Simulation summary

According to r2SCAN, Y3ZnPO3F2 (space group P4/nmm) has a mean atomic volume of 14.5 A^3/atom.
According to r2SCAN, rhombohedral MgTi3C2N2 (space group R-3m) has a bulk modulus of 237 GPa.
According to r2SCAN, a (021)-oriented orthorhombic Ca5Al2 surface (space group Ibam) has a workfunction of 3.01 eV.
According to r2SCAN, MoSn15Ge8Si7As (space group P1) has a mean atomic volume of 27.9 A^3/atom.
According to r2SCAN, a (111)-oriented cubic Li2O surface (space group Fm-3m) has an ionization potential (IP) of 4.11 eV.
At the r2SCAN level, trigonal La8Ti8WTcSb6O48 (space group P312) shows a ρ_calc of 5.56 g/cm^3 and an energy of cohesion of 6.15 eV per atom.
At the r2SCAN+rVV10 level, trigonal Li7CaBi (space group P3m1) shows a modulus of rigidity (G) of 11 GPa and a Young's modulus of elasticity of 28 GPa.
According to r2SCAN, a (11-1)-oriented monoclinic Ag4HgGe2S7 surface (space group Cc) has a surface formation energy of 0.27 J/m^2.
At the r2SCAN+U level, cubic SrCo7F16 (space group Fm-3m) (remark: the magnetic order is undecided) shows a maximum local magnetic moment of 2.71 Bohr magnetons, a μ0M of 0.13 T and an energy gain of the FM state over the most stable alternative spin configuration of -10 meV per magnetic atom.
At the HSE06 with spin-orbit coupling where it matters, at 300 K level, tetragonal LaAlN2 (space group P4/nmm) shows a valence-band DOS effective mass md* from HSE06 of 5.07 m_0.
According to r2SCAN+rVV10, orthorhombic Mo3TeS5 (space group Cmc21) has a bulk modulus of 51 GPa.
At the r2SCAN level, orthorhombic SrGaThTaN3 (space group Cmcm) shows a ρ_calc of 8.54 g/cm^3, a formation energy ΔEcp relative to the most competing phases of -33 meV/atom, an energy of cohesion of 6.11 eV per atom and a DOS at the Fermi level of 0.26 per eV per atom.